At the r2SCAN+rVV10, Reuss's bound at 300 K level, Al4InN5 (I-4, no. 82) shows a Reuss-averaged bulk modulus BR at room temperature (r2SCAN+vdW) of 191.4 GPa. At the r2SCAN+rVV10, Reuss's bound at 300 K level, Ag2AsSc3Te4 (R-3m, no. 166) shows a Reuss-averaged bulk modulus BR at room temperature (r2SCAN+vdW) of 61.1 GPa. At the r2SCAN+rVV10, Reuss's bound at 300 K level, RbNa2Bi (Fm-3m) shows a Reuss-averaged bulk modulus BR at room temperature (r2SCAN+vdW) of 16.5 GPa. According to r2SCAN+rVV10, Reuss's bound at 300 K, CuScTe2 (P3m1) has a Reuss-averaged bulk modulus BR at room temperature (r2SCAN+vdW) of 59.6 GPa.